## AgNi2IO6 [R3]
PET-OMat-S (machine-learned potential) results
remark: not the ground state
cell volume per atom: 12 Å³ per atom

## CoIrTi4 [P4/mmm, #123], +2.4% shear strain between [100] and [001]
SevenNet-0 (machine-learned potential) results
total energy per atom referenced to zero strain: 1.262 meV atom⁻¹
τ_shear: 1.118 GPa

## molybdenum triselenide [Imma, #74]
HSE06 hybrid DFT results
calculated E_gap: 0.0 eV

## gold(III) chloride [P21/c, #14], +1.5% biaxial strain in the (001) plane
HSE06+D3(BJ) results
calculated E_gap: 2.4 eV